GGA-PBE run on GeSi3 (P2/m), (100) surface, 19.2 Å film, hydrogen-capped finished: CBM depth below vacuum = 3.9 eV